Calculated properties

formula, symmetry, system, functional, work function Φ [eV]
CrAu₄, I4/m, "(110) slab, film thickness 13.9 Å", r2SCAN meta-GGA, 4.92
Hf₄ZrC₅, C2/m, "(110) slab, film thickness 9.3 Å", DFT (PBEsol), 3.68
SnIrO₄, I4₁md, "(110) slab, film thickness 6.9 Å", DFT (PBE), 6.33
NaSn₂, Fmmm, "(100) slab, film thickness 7.0 Å", DFT (PBE), 3.45